Calculated properties

hybrid DFT (HSE06) gives the Ta–Ca complex (Ta_Zr–Ca_Zr) in monoclinic ZrO2 (P2_1/c) (charge -2, spin 1/2, about C1 symmetry, nucleus: O with 1 Zr at 1.98 Å, 1 Ta at 2.00 Å and 1 Ca at 2.35 Å, 2.0 Å from the atom with the most spin) an isotropic ¹⁷O hyperfine coupling a of 6.35 MHz, an axial ¹⁷O hyperfine coupling b (A∥ = a + 2b) of -2.29 MHz, a net spin on the atom (in its Voronoi cell) of 0.034 electrons, a net s spin on the atom (in its PAW sphere) of -0.001 electrons and a net p spin on the atom (in its PAW sphere) of -0.005 electrons.

r²SCAN molecular dynamics predicts that one impact of a neutral 25 eV Ar atom on hydroxylated α-Al2O3(0001) with 15.3 bridging OH per nm² (along the normal, straight-in line passing 1.44 Å from H (z = +0.8 Å) and 0.95 Å from O (z = 0), z from the top, slab at 0 K, depth convention positive below the host's highest atom) (remark: the total energy wasn't well conserved; one trajectory, not a mean) has a kinetic energy of the slab (at 1.2 fs) of 0.00 eV, a kinetic energy of the slab (at 7.1 fs) of 0.00 eV, a kinetic energy of the slab (at 13 fs) of 0.03 eV, a kinetic energy of the slab (at 19 fs) of 0.72 eV, a kinetic energy of the slab (at 22.8 fs) of 2.58 eV and a kinetic energy of the slab (at 26.9 fs) of 5.29 eV.

B2GP-PLYP-D3(BJ)//ωB97X-D3(BJ) predicts that the gas-phase ion-pair formation e⁻ + Pt(OH)(acac) → Pt(acac)⁺ + OH⁻ + e⁻ (acac: acetylacetonato) (remark: not checked against measurements) has a thermochemical threshold energy at 0 K of 8.85 eV.

RPBE//rev-vdW-DF2 predicts that the reaction HI* → H* + I* on Ru(0001) precovered with 1.9 (Cp) per nm² (simulation cell of 1.59 nm² in the surface plane) (remark: not checked against measurements) has a reaction energy (each species adsorbed separately) of -2.25 eV.

ωB97M-V/SMD//B3LYP-D4 predicts that the fourth transition state in the aqueous cleavage of the Si-Si bond of SiF3-SiH2PH2 (a cluster model of phosphorus-doped silicon) by HF2⁻ (3 further explicit waters, etchant at 1 mol/L, associative path; at this point: 2 H transfers) has an intrinsic atomic orbital charge on the central Si of 2.10 e and an intrinsic atomic orbital charge on the leaving Si of -0.14 e.

DFT (r2SCAN) predicts that an In atom (bonded to 6 O; to 5 O without the defect; 3.90 Å from the defect) at an O vacancy with one H 3.3 Å away (charge -1; as H on metal; the missing O was bonded to 1 In and 2 Ga; the metals nearest to the vacant site are In at 1.5 Å, Ga at 1.7 Å, Ga at 2.7 Å, Ga at 3.5 Å and In at 3.7 Å) in amorphous oxide of In and Ga in the atomic ratio 1:1 (remark: not checked against measurements; a learned potential made the glass; metals trap two of the electrons, and in HSE06 such forms are almost never as stable as charge +1; without the cell's charged background, about 0.2 eV higher per unit of positive charge; with the core hole its sign may differ) has an initial-state In 1s binding-energy shift (relative to its element's mean in the defect-free film) of -0.35 eV and an initial-state In 1s binding-energy shift (relative to the same atom without the defect) of -0.16 eV.

DFT (r2SCAN) gives a freestanding [0001]-oriented nanowire, 0.74 nm in diameter, of Re (P6_3/mmc) (13-atom repeat unit, axial transport at 300 K, atomic-sphere projection) (remark: magnetic here, unlike the bulk, perhaps spuriously) a share of the ballistic conductance (on the undercoordinated atoms) of 96.0 %.

r²SCAN+rVV10 gives the etch step (*Ge)Ge(OH)3 + HF(g) → *GeH + GeF(OH)3(g) (HF breaking the last Ge-Ge back bond; once the site has reacted with 2 H2O) on H-terminated Ge(100)-(2×1) (one H per dimer atom) (periodic slab with a lateral area of 1.28 nm²) (remark: this method missed its lab check on barriers; may include the relief of strain in an etched pit) a reverse barrier (from the adsorbed products) of 1.71 eV.

scalar-relativistic CCSD(T) predicts that an isolated pair of neutral N and Sn atoms (lowest electronic state found, head-on collision, by centre-of-mass energy) (remark: not checked against measurements) has a distance of closest approach (at 1000 eV) of 0.4488 Å and a distance of closest approach (at 3000 eV) of 0.2872 Å.

hybrid DFT (HSE06) gives interstitial O near the Si(001)/HfO2 interface (0.6 Å into the Si from interface 2, the lower (001) face of Si against HfO2, bonded to 2 Si at charge 0, bonded to 1 Hf + 1 Si at charge -2) (remark: one site in one model; one charge is only metastable; includes a wider rearrangement of the stack; its rebonding leaves an atom further out short of a bond; the defect moves or rebonds away from this site; its depth differs with its charge; this method missed its lab check) a transition level above valence band of Si (0/-1) of 1.72 eV, a transition level below conduction band of Si (0/-1) of -0.59 eV, a transition level above valence band of amorphous HfO2 (0/-1) of 4.58 eV and a transition level below conduction band of amorphous HfO2 (0/-1) of 0.97 eV.

RPBE//r²SCAN+rVV10 gives the etch step *PdBr + *Br → PdBr2(g) (the Pd is an adatom, and takes Br from the terrace) on Pd(111) with a terrace Br coverage of 1.0 nm⁻² (lateral cell area of 1.05 nm²) (remark: not checked against measurements; its electronic state is in doubt; the open-shell product is less sure) a desorption energy of the gaseous product of 2.40 eV and a desorption energy of the gaseous product (from its lowest adsorbed form found) of 2.43 eV.

optB88-vdW on rev-vdW-DF2 geometries gives an ordered monolayer of the carboxylic acid C7H6O2 (R-COOH → RCOO* + H*, R = phenyl, H* on a surface anion) on bare rutile TiO2(110) (remark: this kind of calculation missed its lab check; sensitive to the slab's thickness; at one density or more, not every molecule is bonded to the surface; at one density or more, protons moved, so the layer isn't quite the equation's product) a packing density with the lowest energy per molecule (out of 2.61, 3.49 and 5.23) of 2.61 molecules/nm².

r²SCAN+rVV10 predicts that Pd substituting for Sb (Pd_Sb) in tellurantimony (Sb2Te3) has a distance from the Pd atom to its nearest neighbour, Te (charge -1) of 2.70 Å, a displacement of the Pd atom from the lattice site (charge -1) of 0.20 Å, a distance from the Pd atom to its nearest neighbour, Te (charge -3) of 2.63 Å and a displacement of the Pd atom from the lattice site (charge -3) of 1.66 Å.

ωB97M-V//r²SCAN+rVV10 gives the reaction H(g) + CH3* → CH4(g) (abstraction by a radical) at a surface C atom at a step's edge on otherwise hydrogen-terminated 4H-SiC(0001) surface with steps one bilayer high (H bonded to a neighbouring C, A = 2.62 nm² per cell) (remark: not checked against measurements) an adsorption energy before reaction (negative if bound) of 0.09 eV, a reaction energy (from the separated reactants to the adsorbed products, before desorption) of -1.40 eV and a desorption energy of the gaseous product of 0.17 eV.

hybrid DFT (HSE06) predicts that a near-interface Si dangling-bond defect in Al2O3/Si(001) (three Si neighbors) after substitution of B for the undercoordinated atom (0.9 Å below the upper Al2O3/Si(001) interface (interface 1), in the Si) (remark: one site in one model; this method missed its lab check) has an isotropic B-11 hyperfine coupling of the atom with the most spin (charge state -1) of 40.0 MHz.

RPBE//r²SCAN+rVV10 predicts that initially bare InP(110), after adsorbing 20.4 F per nm² (1.47 nm² cell) (remark: a rebuilt layer, which a real surface needn't reach; r2SCAN+rVV10 missed its lab check on level shifts) has a shift of the vacuum level from the unmodified surface (against the potential deep in the slab) of 1.04 eV.

RPBE on rescaled r²SCAN geometries predicts that a freestanding [2-1-10]-oriented nanowire, 1.15 nm in diameter, of Ta2N (P-3m1) (Ta16N8 per period, 24 atoms in total) has a largest atomic magnetic moment of 0.37 μB, a lowest atomic magnetic moment (negative if opposed to the largest) of -0.34 μB and a net sum of the atomic magnetic moments (per 24-atom cell) of 0.34 μB.

DFT (r2SCAN) gives H interstitial near Si3N4 on both polar faces of GaN (5.0 Å into amorphous Si3N4 from interface 1 (Ga face, (0001), of GaN against Si3N4), bonded to 1 N at charge +1 and to 1 Si at charge -1, EF at the GaN VBM, vs. H2 molecules) (remark: one site in one model; its depth differs with its charge; not checked against measurements) a formation energy (charge +1) of -2.02 eV.

PBEsol on HSE06 geometries predicts that Bi substituting for Si (Bi_Si) in alpha-quartz SiO2 (P3_221) (charge 0, spin 1/2, about C1 symmetry, nucleus: Si with 4 O at 1.60 to 1.62 Å, 4.27 Å from the atom with the most spin) (remark: the isotropic part lacks core polarization) has an isotropic ²⁹Si hyperfine coupling a of -13.3 MHz and an axial ²⁹Si hyperfine coupling b (A∥ = a + 2b) of -1.38 MHz.

optB88-vdW//rev-vdW-DF2 gives CH2 adsorbed on Ir(111) precovered with 2.5 Me-amd per nm² (1.61 nm² cell, Me-amd: N,N'-dimethylacetamidinate) (remark: the same calculation in rev-vdW-DF2 missed its lab check on clean surfaces; an adsorbed state may be short-lived; the clean surface's cell may differ in width) a change in adsorption energy from the clean surface (positive if weaker) of 0.11 eV.

r²SCAN+rVV10 gives antipolar orthorhombic (Pbca) Hf0.5Zr0.5O2 with Ta on 12.5% of the cation sites and N on 6.25% of the anion sites (stress-free, one quasi-random Hf14Zr14Ta4O60N4 cell) (remark: not checked against measurements) an energy relative to the polar Pca21 phase of -9.4 meV per formula unit.

hybrid DFT (HSE06) gives the vacancy–As complex (V_Ga–As_Ga) in GaAs (charge -2, spin 1/2, about Cs symmetry, nucleus: As with 4 As at 2.50 to 2.58 Å, part of the defect, 2.58 Å from the atom with the most spin) a quadrupole coupling eQVzz/h of ⁷⁵As of -64.7 MHz, a field-gradient asymmetry η of 0.12, a net spin on the atom (in its Voronoi cell) of 0.067 electrons, a net s spin on the atom (in its PAW sphere) of 0.101 electrons, a net p spin on the atom (in its PAW sphere) of -0.020 electrons and a net d spin on the atom (in its PAW sphere) of 0.001 electrons.

DFT (r2SCAN) gives interstitial fluorine in amorphous indium gallium zinc oxide (In:Ga:Zn = 4:1:1) (site-averaged value) (remark: a learned potential made the glass; not checked against measurements; a lower hop is often missed; one hop doesn't show how mobile it is) a lowest single-hop barrier (charge -1, F moves to another place) of 0.98 eV.

DFT (r2SCAN) gives the W interstitial (W_i) in ordered Ga0.875Al0.125As (F-43m) (alloy with ordered site occupancies) (remark: the spin is unsure; a lower state may be missing) a unpaired electrons (charge +2) of 2, a unpaired electrons (charge +1) of 1, a unpaired electrons (charge 0) of 0.0, a local moment on the W atom (charge +2, in its PAW sphere) of 1.34 μB and a local moment on the W atom (charge +1, in its PAW sphere) of 0.65 μB.